Mg₃Pd₂Zn [P4/mmm] / DFT (r2SCAN) / number of electrons in occupied 4d states per Pd atom: 9.7 / centroid of the occupied Pd 4d PDOS (E_F = 0): -3.22 eV / number of electrons in occupied 3d states per Zn atom: 10 / centroid of the occupied Zn 3d PDOS (E_F = 0): -7.59 eV
RbK(NO3)2 [C2/c] / DFT (r2SCAN) / number of electrons in occupied 4p states per Rb atom: 6.0 / occupied Rb 4p band centre relative to the VBM: -8.63 eV / number of electrons in occupied 3p states per K atom: 6.0 / occupied K 3p band centre relative to the VBM: -11.40 eV / number of electrons in occupied 2p states per N atom: 1.8 / occupied N 2p band centre relative to the VBM: -7.66 eV
PrAgSb₂ [P4/nmm] / r2SCAN+rVV10 / number of electrons in occupied 5d states per Pr atom: 2.3 / centroid of the occupied Pr 5d PDOS (E_F = 0): -2.43 eV / number of electrons in occupied 4d states per Ag atom: 9.8 / centroid of the occupied Ag 4d PDOS (E_F = 0): -4.84 eV / number of electrons in occupied 5s states per Sb atom: 1.6 / centroid of the occupied Sb 5s PDOS (E_F = 0): -9.29 eV
Sc₅Rh₆Ga [Immm] / DFT (r2SCAN) / number of electrons in occupied 4p states per Ga atom: 2.3 / centroid of the occupied Ga 4p PDOS (E_F = 0): -3.60 eV
C₆H₁₂ClNO₂ [P2₁] / r2SCAN+rVV10 / number of electrons in occupied 2p states per N atom: 3.7 / occupied N 2p band centre relative to the VBM: -6.80 eV / number of electrons in occupied 3p states per Cl atom: 5.7 / occupied Cl 3p band centre relative to the VBM: -0.41 eV
HoPt2Si [Pnma] / DFT (r2SCAN) / number of electrons in occupied 5d states per Ho atom: 2.2 / centroid of the occupied Ho 5d PDOS (E_F = 0): -3.36 eV / number of electrons in occupied 5d states per Pt atom: 9.0 / centroid of the occupied Pt 5d PDOS (E_F = 0): -3.97 eV / number of electrons in occupied 3p states per Si atom: 2.9 / centroid of the occupied Si 3p PDOS (E_F = 0): -4.49 eV
KPuO(AsO₄) [C2/c] / r2SCAN+U / number of electrons in occupied 4s states per As atom: 0.5 / occupied As 4s band centre relative to the VBM: -9.18 eV / number of electrons in occupied 4p states per As atom: 1.2 / occupied As 4p band centre relative to the VBM: -5.68 eV / number of electrons in occupied 2p states per O atom: 4.8 / occupied O 2p band centre relative to the VBM: -3.19 eV
Th₇Pt₃ [P6₃mc] / DFT (r2SCAN) / number of electrons in occupied 6d states per Th atom: 2.9 / centroid of the occupied Th 6d PDOS (E_F = 0): -1.93 eV / number of electrons in occupied 5f states per Th atom: 0.5 / centroid of the occupied Th 5f PDOS (E_F = 0): -1.63 eV / number of electrons in occupied 5d states per Pt atom: 8.7 / centroid of the occupied Pt 5d PDOS (E_F = 0): -4.15 eV
KLaPuCl6 [P-31c] / r2SCAN+U / number of electrons in occupied 3p states per K atom: 5.9 / occupied K 3p band centre relative to the VBM: -15.54 eV / number of electrons in occupied 5d states per La atom: 1.2 / occupied La 5d band centre relative to the VBM: -5.94 eV / number of electrons in occupied 4f states per La atom: 0.2 / occupied La 4f band centre relative to the VBM: -4.52 eV
Sc2SbTe [R-3m] / r2SCAN+rVV10 / number of electrons in occupied 5s states per Te atom: 1.7 / centroid of the occupied Te 5s PDOS (E_F = 0): -12.71 eV / number of electrons in occupied 5p states per Te atom: 4.7 / centroid of the occupied Te 5p PDOS (E_F = 0): -4.36 eV
Heusler Ni₂TaGa / DFT (r2SCAN) / number of electrons in occupied 3d states per Ni atom: 8.8 / centroid of the occupied Ni 3d PDOS (E_F = 0): -2.39 eV / number of electrons in occupied 5d states per Ta atom: 4.1 / centroid of the occupied Ta 5d PDOS (E_F = 0): -3.31 eV / number of electrons in occupied 4s states per Ga atom: 1.1 / centroid of the occupied Ga 4s PDOS (E_F = 0): -8.07 eV
CsPdTe [C2/m] / r2SCAN+rVV10 / number of electrons in occupied 5p states per Cs atom: 6.0 / centroid of the occupied Cs 5p PDOS (E_F = 0): -9.23 eV / number of electrons in occupied 4d states per Pd atom: 9.4 / centroid of the occupied Pd 4d PDOS (E_F = 0): -2.52 eV / number of electrons in occupied 5s states per Te atom: 1.8 / centroid of the occupied Te 5s PDOS (E_F = 0): -11.38 eV
Cs₄PuCl₆ [Cmce] / r2SCAN+U / number of electrons in occupied 3p states per Cl atom: 5.6 / occupied Cl 3p band centre relative to the VBM: -5.49 eV
ScCo₅Al₄ [P4/mmm] / DFT (r2SCAN) / number of electrons in occupied 3d states per Sc atom: 2.0 / centroid of the occupied Sc 3d PDOS (E_F = 0): -1.93 eV / number of electrons in occupied 3d states per Co atom: 8.0 / centroid of the occupied Co 3d PDOS (E_F = 0): -1.74 eV / number of electrons in occupied 3p states per Al atom: 2.4 / centroid of the occupied Al 3p PDOS (E_F = 0): -4.04 eV
Y₂CoPtSi₄ [Amm2] / DFT (r2SCAN) / number of electrons in occupied 4d states per Y atom: 2.2 / centroid of the occupied Y 4d PDOS (E_F = 0): -2.87 eV / number of electrons in occupied 3d states per Co atom: 8.1 / centroid of the occupied Co 3d PDOS (E_F = 0): -1.90 eV / number of electrons in occupied 5d states per Pt atom: 8.9 / centroid of the occupied Pt 5d PDOS (E_F = 0): -4.78 eV
TlCuHg2F8 [P-1] / r2SCAN+U / number of electrons in occupied 6s states per Tl atom: 1.2 / centroid of the occupied Tl 6s PDOS (E_F = 0): -4.38 eV / number of electrons in occupied 6p states per Tl atom: 0.5 / centroid of the occupied Tl 6p PDOS (E_F = 0): -5.26 eV / number of electrons in occupied 3d states per Cu atom: 9.1 / centroid of the occupied Cu 3d PDOS (E_F = 0): -4.84 eV
BaLaBS₄ [P2₁/m] / DFT (r2SCAN) / number of electrons in occupied 5p states per Ba atom: 6.0 / occupied Ba 5p band centre relative to the VBM: -12.37 eV / number of electrons in occupied 5d states per La atom: 1.7 / number of electrons in occupied 4f states per La atom: 0.2 / occupied La 4f band centre relative to the VBM: -1.40 eV / number of electrons in occupied 2p states per B atom: 2.3
ZrSnSe4 [Pmn21] / r2SCAN+rVV10 / number of electrons in occupied 4d states per Zr atom: 2.6 / number of electrons in occupied 5s states per Sn atom: 1.3 / centroid of the occupied Sn 5s PDOS (E_F = 0): -7.72 eV / number of electrons in occupied 5p states per Sn atom: 2.0 / number of electrons in occupied 4p states per Se atom: 4.5 / centroid of the occupied Se 4p PDOS (E_F = 0): -2.18 eV
V₂Co₉Pd [P4/mmm] / DFT (r2SCAN) / number of electrons in occupied 3d states per V atom: 3.9 / centroid of the occupied V 3d PDOS (E_F = 0): -2.80 eV / number of electrons in occupied 3d states per Co atom: 7.8 / centroid of the occupied Co 3d PDOS (E_F = 0): -2.70 eV / number of electrons in occupied 4d states per Pd atom: 9.3 / centroid of the occupied Pd 4d PDOS (E_F = 0): -3.96 eV
Cs₂TlBiO₄ [I-4] / DFT (r2SCAN) / number of electrons in occupied 6s states per Bi atom: 1.6 / occupied Bi 6s band centre relative to the VBM: -8.83 eV / number of electrons in occupied 6p states per Bi atom: 1.4 / occupied Bi 6p band centre relative to the VBM: -3.95 eV / number of electrons in occupied 2p states per O atom: 5.0 / occupied O 2p band centre relative to the VBM: -2.73 eV
V₂(PO₄)(P₂O₇) [P-1] / r2SCAN+U / number of electrons in occupied 3d states per V atom: 3.0 / occupied V 3d band centre relative to the VBM: -3.45 eV / number of electrons in occupied 3p states per P atom: 1.0 / occupied P 3p band centre relative to the VBM: -7.09 eV / number of electrons in occupied 2p states per O atom: 5.0 / occupied O 2p band centre relative to the VBM: -4.81 eV
GeSCl [Cm] / r2SCAN+rVV10 / number of electrons in occupied 4s states per Ge atom: 1.5 / occupied Ge 4s band centre relative to the VBM: -7.83 eV / number of electrons in occupied 4p states per Ge atom: 2.0 / number of electrons in occupied 3p states per S atom: 4.4 / occupied S 3p band centre relative to the VBM: -2.98 eV / number of electrons in occupied 3p states per Cl atom: 5.3
SrMgRh [I4/mmm] / DFT (r2SCAN) / number of electrons in occupied 4d states per Rh atom: 9.1 / centroid of the occupied Rh 4d PDOS (E_F = 0): -1.62 eV
BaAs2Te4 [Fdd2] / r2SCAN+rVV10 / number of electrons in occupied 5p states per Ba atom: 6.0 / occupied Ba 5p band centre relative to the VBM: -13.41 eV / number of electrons in occupied 4s states per As atom: 1.8 / occupied As 4s band centre relative to the VBM: -11.03 eV / number of electrons in occupied 4p states per As atom: 3.2 / occupied As 4p band centre relative to the VBM: -3.73 eV